Simulation summary

When cubic Na3Sb (Fm-3m, no. 225) is calculated with r2SCAN and r2SCAN+rVV10, the highest polar longitudinal optical phonon frequency is 180 cm⁻¹.
We ran r2SCAN + spin-orbit coupling on electrons in BaBiSe2F (P4/nmm, no. 129) (remark: The undoped crystal's own electrons and holes change the coefficient by 10 μV/K or more up to 10¹⁹ per cm³ at 600 K and up to 10¹⁹ at 900 K, and the second set's often at heavier doping and lower temperature too. Those values hang on the gap, and on giving electrons and holes the same relaxation time. r2SCAN usually makes a gap too narrow. HSE06 gives these bands a gap of 0.54 eV) and found that its S (600 K, doping 1e+18 cm⁻³) is -321 μV/K, its S (600 K, doping 1e+19 cm⁻³) is -311 μV/K, its S (600 K, doping 1e+20 cm⁻³) is -136 μV/K and its S (600 K, doping 1e+21 cm⁻³) is -48 μV/K.